compound, method, hop reaction energy (E_FS − E_IS) [eV], migration energy [eV]
"interfacial Se diffusion step in Si(001)/SiO2 (model B, entry 30, path Si⁰→Si²⁺→O, r(Si-Si) = 2.37 Å, θ(Si-O-Si) = 143°, strain = +1.0%, charge = +1)", PET-MAD (a learned potential), 1.83, 2.32